Q: What does PBE+U give for rhombohedral KNiVO₄ (space group R-3, no. 148)?
A: The largest spin moment on one atom is 1.780 μB.

Task: estimate the PBE result for tetragonal La₃FeAl₂O₉ (space group P4/mmm, no. 123) (remark: doubtful).
Answer: largest spin moment on one atom 2.198 μB